Computed values

| formula | system | functional | remark | net spin magnetic moment in charge state +2 [Bohr magnetons] |
|---|---|---|---|---|
| an O vacancy with added NH near the interface of SiO2 on the polar faces of 4H-SiC (model 3) | 0.8 Å into the amorphous SiO2 from interface 1, the Si face, (0001), of 4H-SiC against SiO2 | hybrid DFT (HSE06) | one site in one model; the passivant doesn't stay bonded at the defect; its rebonding leaves an atom further out short of a bond | 0.00 |